HSE06 (partly with r²SCAN force constants) + T-matrix and Boltzmann transport gives niobium at the carbon position in 4H-silicon carbide (Nb_C(k) center in the 4H lattice, off-site geometry, q = +2, 1 unpaired electron, ignoring phonon scattering by electrons and holes, average over x, y and z) (remark: the same calculation in r2SCAN missed its lab check on dopants that give free carriers; the defect's scattering is probably a little low; leaves out scattering by the defect's spin or reorientation; rough, as it's largely extrapolated to long waves; from a small supercell, whose images affect the defect strongly) a lattice thermal conductivity at 300 K (1e21 defects/cm³) of 51.6 W/(m K).